DFT results

crystal; space group; case; functional; remark; result
CH(SiCl3)CHCHCHCH ring adsorbed on the silicon-terminated (10-11) face of hexagonal MoSi2; -; -; rev-vdW-DF2; this method missed its lab check; "binding energy to the surface (negative if bound) -1.38 eV; ΔE_form (ref. HCl(g), SiH4(g), CH4(g), H2(g)) 2.05 eV"
the gas-phase reaction Zr(SMe)4 → Zr(SMe)3 + SMe; -; -; a collision-limit estimate on PBE0-D3(BJ); not checked against measurements; "upper limit of log10 k∞ (k∞ in s⁻¹) at 200 °C -20.2; upper limit of log10 k∞ (k∞ in s⁻¹) at 300 °C -13.4; upper limit of log10 k∞ (k∞ in s⁻¹) at 400 °C -8.6"
wz-GaN with a cation-site Gd concentration of 4.17%; -; stress-free, one quasi-random Ga46Gd2N48 cell, uniform polarization reversal through the layered hexagonal structure; r2SCAN; -; P_s along c (ΔP/2) 130.6 μC/cm²
adsorbate-free Si(001)-(2x1); -; "band of the Si-H stretch of SiH3 bonded to Si (the lower in wavenumber of 2 such; one mode per cell) at the reacting site after the step Si2H6(g) → Si2H5* + H* (at the two atoms of one dimer (bare Si and bare C)), 2.4 nm² cell"; PBEsol; "not checked against measurements; the product may have lower forms"; IR intensity per cell with the field normal to the surface 34 km/mol
I2 stacking fault on (0001) in a random wurtzite Ga0.833Al0.167N alloy; -; without segregation; PBEsol on r²SCAN geometries; the same calculation in r2SCAN missed its lab check; excess energy of the fault per unit area 53.7 mJ/m²
reaction Rh(CH2CHCH2)3(g) + 51/4 O2(g) → Rh(s) + 9 CO2(g) + 15/2 H2O(g); -; -; optB88-vdW//rev-vdW-DF2; this method missed its lab check, putting depositions too far uphill; "reaction energy (electronic) -54.33 eV; Gibbs reaction energy at 200 °C, all gases at 1 bar each -55.54 eV; Gibbs reaction energy at 300 °C, all gases at 1 bar each -55.87 eV; Gibbs reaction energy at 400 °C, all gases at 1 bar each -56.20 eV"
SiClF3* decomposition to SiF3* + Cl* on the Si termination of C49-TiSi2(021) in the a < c < b cell setting; -; -; rev-vdW-DF2; the saddle is mainly another motion than the bond's breaking; "Si-Cl separation at the saddle point for the dissociating bond 2.08 Å; magnitude of the imaginary frequency at the transition state in the rigid-slab approximation 60 1/cm; net adsorbate charge at the transition state from Bader analysis -0.34 e; zero-point energy contribution to the forward activation barrier -0.03 eV"
pair of neutral Lu and Pt atoms in vacuum; -; lowest electronic state found, head-on collision, by centre-of-mass energy; scalar-relativistic ωB97M-V; not checked against measurements; "minimum approach distance at an energy of 300 eV 0.984 Å; minimum approach distance at an energy of 1000 eV 0.760 Å; minimum approach distance at an energy of 3000 eV 0.579 Å"
Sn adatom on free-standing 1L 1H-MoSe2 with one V_Mo point defect; -; where it lands, in a periodic sheet of 80 atoms; r²SCAN+rVV10; -; "ε_HOMO relative to E_vac on the atom's side -5.10 eV; lowest unoccupied level relative to vacuum on the atom side -4.75 eV"
a-InGaZnO (In:Ga:Zn = 3:2:1); -; "O atom (bonded to 1 In and 2 Ga; 2.62 Å from the defect) at an O vacancy (charge +2; the missing O was bonded to 3 In and 1 Ga; nearest metals Ga at 2.1 Å, In at 2.3 Å, In at 2.4 Å, In at 2.8 Å and Zn at 2.9 Å)"; r2SCAN; "such values missed their lab check; a learned potential made the glass; includes a lasting rearrangement of the glass"; "¹⁷O quadrupole coupling C_Q (eQV_zz/h) 4.68 MHz; η_Q 0.85"
(Gd, Ti)-codoped Hf0.5Zr0.5O2 in the antipolar Pbca structure (6.25% and 3.12% cation substitution, respectively, with compensating vacancies at 1.56% of O sites); -; stress-free, one quasi-random Zr15Hf14Gd2TiO63 cell; HSE06 on r²SCAN+rVV10 geometries; "not checked against measurements; 4f levels left out"; "HOMO energy relative to the polar Pca2_1 phase, anion-aligned -0.14 eV; conduction-band offset relative to the polar Pca21 phase (anion-aligned) 0.36 eV"
a single Ir adatom at a B step (with a triangular microfacet), with Mn in every second site of its edge, of Ir(111); -; -; transition-state theory on r²SCAN+rVV10 with PBEsol's prefactor; "this method missed its lab check on barriers; the adatom is metastable, as it's lower once it enters or rearranges the surface; the added element's arrangement is assumed; the prefactor is assumed, and may be tenfold off"; "k_edge per path for hopping along the step foot (T = 25 °C) 0.20 s⁻¹; k_edge per path for hopping along the step foot (T = 100 °C) 86 s⁻¹; k_edge per path for hopping along the step foot (T = 250 °C) 86000 s⁻¹; k_edge per path for hopping along the step foot (T = 400 °C) 3.9e+06 s⁻¹"
ZnO (P63mc) with Sc on 2.78% of the Zn sites (1.2×10²¹ cm⁻³); -; periodic array of neutral dopants, at the undoped r2SCAN lattice, no spin-orbit coupling; TASK on r²SCAN geometries; the same calculation in HSE06 missed its lab check; "computed ΔE_g (undoped host, same electron density, jellium background) -0.068 eV; increase in the absorption threshold energy on adding the same number of electrons to the undoped host in jellium 1.225 eV; conductivity effective mass of the undoped host with an equal electron concentration in jellium 0.458 m₀; bare plasma frequency ω_p of the dopant-free host with equally many electrons in jellium 1.88 eV"
cubic rocksalt (B1) GaN with calcium and zirconium substituting 4.17% and 4.17% of the cations, respectively; -; stress-free, one quasi-random Ga44Ca2Zr2N48 cell; r2SCAN; the same calculation in r2SCAN+rVV10 missed its lab check; total energy relative to the wurtzite structure 791.6 meV per formula unit
the gas-phase reaction YH3 → YH2 + H; -; -; a collision-limit estimate on PBE0-D3(BJ); not checked against measurements; "upper limit of log10 k∞ (k∞ in s⁻¹) at 200 °C -15.3; upper limit of log10 k∞ (k∞ in s⁻¹) at 300 °C -9.8; upper limit of log10 k∞ (k∞ in s⁻¹) at 400 °C -5.9"
InGaZnO4; P2/m, #10; Sn–N defect pair (Sn_In–N_O), with its cations ordered, in its lowest form at each charge; r2SCAN; not checked against measurements; "algebraically smallest eigenvalue of P_ij, the elastic dipole tensor, in the 0 charge state (positive if the crystal expands) -1.4 eV; P_2 (q = 0), elastic dipole tensor eigenvalue with P_1 ≤ P_2 ≤ P_3 (positive for expansion) -1.3 eV; largest eigenvalue of the defect force-dipole tensor at charge 0 (positive when the defect expands the lattice) 1.2 eV"
nonpolar o-phase (Pbcn) HfO2 (101) film with 12 layers of metal ions and vacuum on both sides; -; indexed on a 4.9 × 5.7 × 5.2 Å cell, bare; r²SCAN+rVV10; "not checked against measurements; the k-mesh can miss a band edge"; "energy from the valence band maximum to the vacuum level (average of both surfaces) 6.76 eV; electron affinity averaged over both surfaces 2.34 eV; computed band gap (counting any surface states) 4.42 eV"
Si dangling-bond center (•Si≡N3) with its Si replaced by As near the interface between SiO2 and the underlying Si3N4; -; 2.0 Å into the amorphous Si3N4 from interface 1; TASK; "one site in one model; the defect moves or rebonds away from this site; the same calculation in HSE06 missed its lab check"; trap energy E_T − E_V for the 0/-2 transition, with respect to the a-Si3N4 valence band 3.39 eV
amorphous Si3N4 with areal densities of 4.3 × 10¹⁴ NH2/cm² and 4.3 × 10¹⁴ NH/cm²; -; "I atom (in HfI3; bonded to Hf; one of 3 alike) of reacted HfI4 (split into HfI3 (on N) and I (on Si)), coverage 0.86 per nm²"; HSE06 ΔSCF on r²SCAN+rVV10 geometries; "not checked against measurements; one small patch, and a learned potential made the glass; the surface is metastable, as it has a lower form; other products may be lower"; I 3d5/2 binding energy minus that of I bonded to Hf in gaseous HfI4 -3.89 eV
one added water molecule (whole or as two hydroxyls) in amorphous In-Ga-Zn oxide (In:Ga:Zn = 2:1:3); -; Fermi level at the conduction band minimum, against water vapour; HISS; "a learned potential made the glass; not checked against measurements, and a related check on crystals missed; without dispersion"; "standard deviation over sites beside voids of the formation energy (charge 0, as two hydroxyls) 0.36 eV; standard deviation over sites beside voids of the formation energy (charge 0, as a whole molecule) 0.39 eV"
thermal ALD of Mo on Mo(110) from Mo(CO)6, then H2; -; doses: 10 Pa for 2 s then 100 Pa for 10 s, with 5 s purges; a mean-field microkinetic model on optB88-vdW//rev-vdW-DF2 (worse than guessing on published processes); "this model missed its lab check; the model has no sink for the precursor's carbon, so any that stays limits growth; saturation is unsure, as dense layers rebuild the surface; unlimited, CVD-like growth from an endless supply of gas, with solid C favoured; the precursor alone deposits more if its residues can form a compound"; net Mo deposition per ALD cycle at 300 °C 22000 atoms/nm²
gaseous SiHMe; -; name: hydrido(methyl)silicon; ωB97M-V//ωB97X-D3(BJ); -; adiabatic EA 0.60 eV
Re2Al; I4/mmm, #139; interstitial C atom (C_i); RPBE + defect scattering theory; not checked against measurements; Δρ_0,avg/c in the dilute limit 20.3 μΩ cm per at.%
free-standing Hf0.5Zr0.5O2 slab (parent phase: polar orthorhombic Pca21, orientation: (101), cation layers: 8); -; polar axis c, Hf and Zr in alternate planes, with 1 × (O replaced by N on the positive face and O replaced by F on the negative face) per 37 Å² cell; r²SCAN+rVV10; not checked against measurements; "cation-plane spacing d(1–2), numbered inwards from the face at the positive end of the polarisation 1.692 Å; cation-plane spacing d(2–3), numbered inwards from the face at the positive end of the polarisation 1.819 Å; cation-plane spacing d(3–4), numbered inwards from the face at the positive end of the polarisation 1.846 Å; cation-plane spacing d(4–5), numbered inwards from the face at the positive end of the polarisation 1.822 Å; cation-plane spacing d(5–6), numbered inwards from the face at the positive end of the polarisation 1.788 Å; cation-plane spacing d(6–7), numbered inwards from the face at the positive end of the polarisation 1.915 Å"
a-InGaZnO (In:Ga:Zn = 2:3:1); -; "In atom (neighbours O at 2.06, 2.09, 2.10, 2.32 and 2.41 Å; nearest metal Ga at 3.03 Å; 2.15 Å from the defect) at an O vacancy (charge +1; the missing O was bonded to 3 In; nearest metals In at 2.0 Å, In at 2.1 Å, In at 2.5 Å, Zn at 3.4 Å and Ga at 3.5 Å)"; LAK on r²SCAN geometries; "not checked against measurements; a learned potential made the glass; the isotropic part lacks core polarization; this form is never the stable one in HSE06"; "isotropic hyperfine constant A_iso of ¹¹⁵In 853 MHz; ¹¹⁵In hyperfine coupling tensor principal component (smallest in magnitude) 819 MHz; ¹¹⁵In HFCC (intermediate-magnitude principal component) 823 MHz; principal value of A(¹¹⁵In) with the largest magnitude 917 MHz"
gas-phase reaction ReO3(OMe) → ReO3 + OMe; -; -; ωB97M(2)//PBE0-D3(BJ); not checked against measurements; bond dissociation enthalpy (BDE) at 298 K 403.6 kJ/mol
Si0.75Ge0.25(110)/SiO2 heterostructure with the Si0.75Ge0.25 epitaxially strained to Si; -; "O atom (bonded to 2 Si at 1.61 to 1.64 Å with an angle of 137°; 2.6 Å from the defect's centre; 5.4 Å into the amorphous SiO2 from the interface) at an O vacancy (charge 0; 4.7 Å into the amorphous SiO2 from the interface) in a stack"; PBEsol ΔSCF on HSE06 geometries; "atoms' shifts narrowly missed their lab check; one small model of the interface"; "ΔBE (O 1s, same atom, with defect minus without) -0.28 eV; initial-state contribution to the O 1s core-level shift relative to the same atom without the defect -0.05 eV; final-state relaxation contribution to the O 1s BE shift vs. the same atom with no defect -0.23 eV"
wz-Al0.67Sc0.33N with a cation-site B concentration of 8.33%; -; (0001) film at -1% biaxial strain, one quasi-random Al28Sc16B4N48 cell, uniform polarization reversal through the layered hexagonal structure; PBEsol; -; P_s along c (ΔP/2) 103.1 μC/cm²
an O vacancy in a stack of monoclinic HfO2(010) between Mo(110) electrodes with 5.6 more O per nm²; -; 9.5 Å from the electrode's outer plane at interface 2, in the monoclinic HfO2, at a site bonded to 4 Hf, 9.4×10¹³ per cm²; LAK; "one site in one model; not checked against measurements"; "formation energy with E_F at the electrode Fermi level, relative to O2 molecules 6.70 eV; energy to transfer this site's O into an inner interstitial site of the electrode (negative if energetically favourable) 6.04 eV; ΔE for O transfer from this site to the nearest interface (negative = exothermic) 2.90 eV"
Ca and Hf co-doped wurtzite Al0.75Sc0.25N (2.08% and 2.08% of cation sites, respectively); -; stress-free, one quasi-random Al34Sc12HfCaN48 cell; HSE06; this method missed its lab check; computed band gap (counting any defect levels) 4.72 eV
adsorbate-free Si(001)-(2×1); -; "reaction GeCl2(g) → GeCl2* (addition to dangling bonds; the Ge atom bridges the two sites) at neighbouring atoms of two dimers in one row (bare Ge and bare Ge), 2.36 nm² cell"; HSE06-D3(BJ)//r²SCAN+rVV10; "not checked against measurements; a state with two lone dangling bonds may have a lower, spin-polarized form"; energy change on going from the separated reactants to the product -1.71 eV
a-SiCN:H (39 at.% H, Si36N22C28H54); -; reaction Si-H + HBr → Si-Br + H2 of one molecule with one Si-H bond, at one 1.49 Å bond picked as typical, with the attacked Si bonded to 2 H and 2 C, and the leaving H to 1 Si, in the product; r²SCAN+rVV10; the glass is a bond-switching model; "Bader effective charge of the Si being attacked 2.70 e; net Bader charge on the reacting molecule's Br -0.70 e"